The etch step (*N)2(*NH)Si(NH2) + H2O(g) → (*N)2Si(NH2)(OH) + *NH2 (H2O breaking the Si-N back bond (to *NH)) on amorphous Si3N4 substrate covered with NH2 at 4.3 per nm² and NH at 4.3 per nm² (surface Si with pre-reaction bonds to N of 1.71, 1.71, 1.81 and 1.85 Å, of which the 1.71 Å one breaks, lateral cell area 1.16 nm²) was studied in r2SCAN+rVV10 (remark: one patch of a glass that a learned potential made; one site of one small amorphous model; the surface is metastable, as it has a lower form), where its zero-point vibrational energy (ZPVE) correction to the pre-reaction adsorption energy equals 0.12 eV.
the gas-phase ion-pair formation e⁻ + V(OMe)3 → V(OMe)2⁺ + OCH3⁻ + e⁻ was studied in B2GP-PLYP-D3(BJ)//ωB97X-D3(BJ) (remark: not checked against measurements), where its thermochemical threshold at 0 K equals 8.91 eV.
4H-SiC (P63mc) with Sn on 0.781% of the C sites (3.8×10²⁰ cm⁻³) (periodic array of neutral dopants, site beside 4 Si (hexagonal), at the undoped r2SCAN lattice, site symmetry 3m, no spin-orbit coupling) was studied in TASK on r2SCAN geometries (remark: the same calculation in HSE06 missed its lab check; another form is close in energy, and other methods may prefer it; other states lie between the host-like edges), where its computed ΔEg on doping (host-like band edges) equals 0.043 eV.
SiHMe3 adsorbed on TiN(111), with a full layer of NH in the places of the next N (associative (non-dissociative) adsorption at 1.08 nm⁻²) was studied in r2SCAN+rVV10 (remark: an idealized termination), where its net atoms-in-molecules (Bader) charge on the adsorbate equals 0.00 e and its ΔΦ_ads equals 0.31 eV.
the aqueous cleavage of the Si-Cl bond of Si(OSiH3)(OH)2-Cl (a cluster model of SiO2 with leftover Cl) by water (+3 explicit H2O, pure H2O, direct, no adduct) was studied in ωB97M-V/SMD//B3LYP-D4 (remark: this method missed its lab check), where its Gibbs free energy of the reactant complex relative to the separated reactants at 25 °C equals 7.6 kJ/mol, its G(TS) − G(separated reactants) at 25 °C for forming Si-O, breaking Si-Cl and transferring H equals 39.6 kJ/mol and its free energy of the product complex with respect to the isolated reactants at 25 °C equals -20.2 kJ/mol.
A C atom (in C4H13MoN2; bonded to 3 H and N; 2.5 Å above the adsorbate-free surface's top heavy atom; one of 2 alike) of the adsorbed product of the step O-Mo(NMe2)3* → O-MoH(NMe2)2* + MeN=CH2 (earlier: Mo(NMe2)4 binds at O-H and loses NMe2 as HNMe2) on α-cristobalite SiO2(101) with 4.9 Q³ silanols/nm² (adsorbed at an areal density of 0.61/nm²) was studied in r2SCAN+rVV10 (remark: not fully relaxed in its magnetic state; the product may have lower forms), where its smallest bonded C–H distance equals 1.09 Å, its max. C-H bond distance equals 1.10 Å and its C–N bond length equals 1.46 Å.
the gas-phase dissociation MoCp(NH2)⁻ → Mo(NH2) + Cp⁻ was studied in ωB97M-V//ωB97X-D3(BJ) (remark: not checked against measurements; a structure keeps a stray imaginary mode), where its energy change on dissociation at 0 K equals 2.45 eV.
A Ga atom (bonded to 4 O at 1.80 to 1.93 Å) in amorphous InGaZnO4 of low density (4.75 g/cm³) (defect-free, quenched sample 4) was studied in r2SCAN with semicore states (remark: such values missed their lab check; a learned potential made the glass), where its ⁷¹Ga quadrupole coupling constant (C_Q) equals 19.9 MHz.
the neutral complex [Ru(SO4)(OH)(H2O)4] in water (octahedral, doublet, ligand bound by 1 sulfuryl O; ligand, in any protonation state: sulfate) was studied in B3LYP-D4/C-PCM with no outer waters, where its bond length from Ru to the ligand's sulfuryl O equals 2.022 Å, its Ru–OH bond length equals 1.923 Å, its d_min(Ru–OH2) equals 2.086 Å and its length of the longest ruthenium–water bond equals 2.172 Å.
Within PBE0-D3(BJ)//ωB97X-D3(BJ), gaseous FeBr2(CO)4 (name: dibromotetracarbonyliron) (remark: not checked against measurements) is found to have a first vertical ionization energy of 8.76 eV, an adiabatic ionization energy (AIE) of 8.62 eV, a vertical electron affinity EA_v of 1.77 eV, an adiabatic electron affinity of 2.49 eV and a negative-ion vertical detachment energy of 3.38 eV.
Cu(cyclo[CH2CH2CHCHCH2CHCHCH])(hfac) adsorbed on Cu(111) (hfac: hexafluoroacetylacetonate) was studied in optB88-vdW//rev-vdW-DF2 (remark: the same calculation in rev-vdW-DF2 missed its lab check; some starts fell apart, so it may be short-lived), where its formation energy referenced to solid Cu and gas-phase CH4, H2O, HF and H2 equals 16.88 eV.
an isolated pair of neutral P and Zr atoms (lowest electronic state found, positive if the Zr end is positive) was studied in scalar-relativistic r2SCAN, where its dipole moment at a separation of 1.1 Å equals 1.79 D, its dipole moment at a separation of 1.2 Å equals 2.05 D, its dipole moment at a separation of 1.3 Å equals 2.10 D, its dipole moment at a separation of 1.4 Å equals -0.56 D, its dipole moment at a separation of 1.5 Å equals 0.48 D and its dipole moment at a separation of 1.6 Å equals 1.66 D.
A native Al interstitial in Al3 V1 (#139) (D0_22 structure) was studied in r²SCAN (remark: this method missed its lab check on diffusion in compounds; a lower path may exist; uses lower magnetic states in which it wasn't relaxed), where its Em along c equals 1.26 eV, its activation energy for diffusion along c (formation + migration), stoichiometric crystal at 300 °C equals 6.39 eV and its Em (∥ c) from the lowest metastable minimum on the path equals 0.35 eV.
La+Ta co-substituted HfO2 with the tetragonal P42/nmc structure (cation-site fractions: 3.12% La, 3.12% Ta) (0 GPa, Hf30LaTaO64 quasirandom supercell, single configuration) was studied in DFT-LDA (remark: not checked against measurements; the tetragonal cell is distorted, and is tetragonal only on average), where its shortest pseudocubic lattice parameter equals 5.042 Å, its intermediate axis length of the pseudocubic unit cell equals 5.044 Å and its longest pseudocubic axis equals 5.104 Å.
Within HSE06 + transition-state theory with r2SCAN prefactors, an O vacancy occupied by a single H atom in amorphous In-Ga-Zn-O (In:Ga:Zn = 5:1:6) (per-site values, averaged) (remark: a learned potential made the glass; not checked against measurements; in r2SCAN it would probably ionise first at some sites) is found to have a base-10 logarithm of the transition-state-theory rate (per second) for metal-bound H to hydroxyl conversion over the lowest barrier, q = +1, 100 °C of -1.0, a base-10 logarithm of the transition-state-theory rate (per second) for metal-bound H to hydroxyl conversion over the lowest barrier, q = +1, 250 °C of 3.0 and a base-10 logarithm of the transition-state-theory rate (per second) for metal-bound H to hydroxyl conversion over the lowest barrier, q = +1, 400 °C of 5.3.
Within transition-state theory on RPBE with PBEsol's prefactor, a single Ru adatom on the Ru_0.75Pb_0.25 surface alloy on Ru(0001) (alloyed in the top layer only) (remark: not checked against measurements; the adatom is metastable, as it's lower once it enters or rearranges the surface; the added element's arrangement is assumed; the prefactor is assumed, and may be tenfold off) is found to have a rate constant kex(25 °C) per path for exchange with a surface atom of 6.9e-10 s⁻¹, a rate constant kex(100 °C) per path for exchange with a surface atom of 1.6e-05 s⁻¹, a rate constant kex(250 °C) per path for exchange with a surface atom of 1.6 s⁻¹ and a rate constant kex(400 °C) per path for exchange with a surface atom of 940 s⁻¹.
the fourth transition state in the aqueous cleavage of the Si-N bond of Si(NH2)(OH)2-NHSiH3 (a cluster model of silicon nitride) by acid hydrolysis with H3O⁺ (3 further explicit waters, etchant at 1 mol/L, associative path; at this point: Si-N breaks) was studied in ωB97M-V/SMD//B3LYP-D4, where its bond order (Wiberg) of the Si–N linkage to the departing fragment equals 0.09, its IAO atomic charge at the Si centre equals 1.91 e and its net atomic charge of the leaving N from IAO population analysis equals -1.01 e.
Within PBEsol with a finer k-mesh on r2SCAN+rVV10 geometries, a ferroelectric Pca2_1 Hf0.5Zr0.5O2(001) film sandwiched between Mo(110) electrodes under short-circuit conditions (8 cation planes thick, ordered alloy, bcc Mo strained to fit the film, abrupt single-domain model, polarization counted from cubic fluorite, with Al in place of all the outermost cations and 1/2 O removed for each outermost cation at its top interface, at the bottom electrode) (remark: the same calculation in r2SCAN+rVV10 missed its lab check; includes any change in the interface's bonding) is found to have an electron barrier change ΔΦn upon polarization switching (away from the electrode minus toward it) of 0.10 eV.
Within PBEsol ΔSCF on r2SCAN+rVV10 geometries, a B atom (bonded to 3 F, and to O of the surface) of intact adsorbed BF3 on hydroxyl-covered monoclinic HfO2(-111) with OH densities of 2.3 nm⁻² (terminal) and 2.3 nm⁻² (bridging) (adsorbed at an areal density of 0.76/nm²) (remark: its lab check passed, but had no case like this) is found to have a binding energy Eb of the boron 1s level with respect to the vacuum level of the surface without adsorbates (calibrated to one measured line) of 199.40 eV.
gaseous TaCl3Br2 (name: dibromotrichlorotantalum) was studied in ωB97M-V//ωB97X-D3(BJ), where its cation energy change on optimisation from the neutral molecule's geometry (cation isomerises) equals -1.25 eV and its energy of the optimised anion relative to the vertically formed anion equals -0.30 eV.
Within HSE, a regular O atom near the interface of HfO2/SiO2 on Si(001) (1.0 Å into the amorphous SiO2 from interface 1, the upper (001) face of Si against SiO2, total charge +1, reaction: H in a bond of the channel → H on the interface's O) (remark: one path at one site in one model; not checked against measurements) is found to have an activation energy of the reverse reaction of 1.25 eV.
A vacancy of Ga next to interstitial H in zinc-blende GaAs (F-43m) (charge 0, spin 1, about Cs symmetry, nucleus: As with 4 Ga at 2.45 to 2.47 Å, 4.04 Å from the atom with the most spin, mean of 2 alike) was studied in PBEsol on HSE06 geometries (remark: the ground state is unsure; not a gapped ground state in this method; the isotropic part lacks core polarization; in a test radical the isotropic part was over 25% off the all-electron value), where its ⁷⁵As isotropic hyperfine coupling constant a_iso equals 5.48 MHz and its ⁷⁵As anisotropic hyperfine constant b (A∥ = a + 2b) equals 7.23 MHz.
Within DD-r2SCAN, a Ru substitutional on Zr in baddeleyite (ZrO2) (N↑ − N↓ equivalent to 1 μB at q = -1 and 0 μB at q = -2) (remark: such values missed their lab check) is found to have a vertical PL energy, conduction band electron captured by the defect at q = -1 of 0.70 eV and a vertical photoionization energy for electron emission from charge state -2 of 2.52 eV.
the gas-phase reaction ScCl2(NCO) → ScCl2 + NCO was studied in a collision-limit estimate on r2SCAN-D4//PBE0-D3(BJ) (remark: not checked against measurements), where its log10 of the upper-bound first-order rate constant (s⁻¹) in the high-pressure limit at 200 °C equals -36.6, its log10 of the upper-bound first-order rate constant (s⁻¹) in the high-pressure limit at 300 °C equals -27.0 and its log10 of the upper-bound first-order rate constant (s⁻¹) in the high-pressure limit at 400 °C equals -20.3.